Computed values

Calculations on an H atom (of a hydroxyl; nearest O at 0.971 and 2.03 Å; its O has In at 2.19 Å (which has 6 O), In at 2.21 Å (5 O), In at 2.30 Å (5 O)) at an O vacancy holding two H (charge +2; as one H on metal and a hydroxyl; the missing O was bonded to 2 Ga and 1 Zn; nearest metals Ga at 2.0 Å, Zn at 2.1 Å, Ga at 2.5 Å, Ga at 3.1 Å and In at 3.4 Å) in amorphous InGaZnO4 with LAK on r2SCAN geometries (remark: such values missed their lab check, which had only other elements; a learned potential made the glass) yield a quadrupole coupling C_Q of ²H of 0.281 MHz and a field-gradient asymmetry η of 0.04.